Computed values

We ran HSE06 ΔSCF on r²SCAN geometries on the (C_O–Hᵢ) defect complex in α-quartz SiO₂ (P3₂21, #154) (charge +1, atom: O with 2 Si at 1.61 to 1.64 Å, 2.6 Å from the defect) (remark: such values missed their lab check) and found that its EB(O 1s) − EB(O 1s, perfect crystal) is 1.05 eV.